Calculated properties

compound	space group	functional	bulk modulus [GPa]
Cu$_{2}$CdGeSe$_{2}$Te$_{2}$	No. 42	PET-OMat-S (machine-learned potential)	50
Zn$_{4}$Se$_{3}$SF$_{4}$	No. 1	PBEsol	15
Sr2Pd	I4/mmm	HSE06	23
Ti$_{5}$VAl$_{2}$C$_{4}$	No. 156	SevenNet-l3i5 (machine-learned potential)	149